First-principles data

Within PBE, SnSi<sub>2</sub>O<sub>6</sub> (C2, no. 5) (-2.25% biaxial strain in the (001) plane) is found to have a hole effective mass (harmonic mean over directions) of 3.140 m₀.
Within PBEsol, beta-cobalt is found to have a density ρ of 9.447 g/cm3, an avg. NN distance r<sub>NN</sub> of 2.447 angstrom, a unit-cell edge length a of 3.460 angstrom and a minimum distance from Co to any other atom of 2.447 angstrom. As measured, it has a density of 8.8 g/cm³ (fcc, 298 K) and a = 3.544 Å (β, fcc, 298 K).